First-principles data

rev-vdW-DF2 run on BaSrBi4S12 (C2/m) (remark: doubtful: it includes the strain energy of another functional's geometry) finished: ΔE_mix vs. P-31m BaBi2S6 and P-31m SrBi2S6 = 3.627 meV per atom